Simulation summary

## the gas-phase reaction Zr(NHtBu)4 → Zr(NH2)(NHtBu)3 + Me2C=CH2
PBE0-D3(BJ) results
modulus of the imaginary harmonic frequency of the transition structure: 1065 1/cm
internuclear distance of the partially broken C-H bond in the activated complex: 1.662 angstrom
internuclear distance of the partially broken N-C bond in the activated complex: 1.557 angstrom
dTS(N-H), forming bond: 1.153 angstrom

## gas-phase reaction Cu(hfac)(vtms) + H2 → CuH(vtms) + Hhfac, hfac: hexafluoroacetylacetonato, vtms: vinyltrimethylsilane
ωB97M-V results
modulus of the imaginary harmonic frequency of the transition structure: 570 1/cm
breaking H-H bond length in the transition state: 1.161 angstrom
internuclear distance of the partially broken Cu-O bond in the activated complex: 3.001 angstrom
dTS(O-H), forming bond: 1.125 angstrom
dTS(Cu-H), forming bond: 1.577 angstrom

## the gas-phase reaction AlH2Cl → AlH + HCl
PBE0-D3(BJ) results
magnitude of the imaginary vibrational wavenumber at the saddle point: 816 1/cm
aluminum-chlorine distance in the activated complex (bond being broken): 2.578 angstrom
aluminum-hydrogen distance in the activated complex (bond being broken): 1.747 angstrom
dTS(Cl-H), forming bond: 1.562 angstrom

## the gas-phase reaction SiHCl3 + HF → SiFCl3 + H2
PBE0-D3(BJ) results
modulus of the imaginary harmonic frequency of the transition structure: 1107 1/cm
internuclear distance of the partially broken F-H bond in the activated complex: 1.189 angstrom
internuclear distance of the partially broken Si-H bond in the activated complex: 1.662 angstrom
forming H-H bond length in the transition state: 0.988 angstrom
dTS(Si-F), forming bond: 1.889 angstrom